Simulation summary

Q: What does r2SCAN give for Ag₂UO₂(SeO₃)₂ (P2₁/c)?
A: The ⟨q_Bader⟩(Ag) is 0.72 e, the ⟨q_Bader⟩(U) is 3.08 e, the ⟨q_Bader⟩(Se) is 2.06 e and the ⟨q_Bader⟩(O) is -1.08 e.

Q: What does r2SCAN+rVV10 give for Rb₂NaTl₃Br₆ (C2/m)?
A: The electron effective mass m_e* at 3° from a is 0.38 m0, the electron effective mass along b is 0.40 m0 and the effective electron mass at 3° to the ab-plane normal is 0.68 m0.

Q: What does HSE06 give for C₂Br₂F₄ (P2₁/c)?
A: The calculated smallest valence-to-conduction band separation at the same k-point is 5.92 eV, the calculated E_g (with SOC) is 5.62 eV and the calculated min. direct gap (incl. SOC) is 5.75 eV.

Q: What does r2SCAN give for TmZn12 (I4/mmm)?
A: The ε_2 at 3 eV excluding the intraband (Drude) term is 19 and the ε_2 at 5 eV excluding the intraband (Drude) term is 4.4.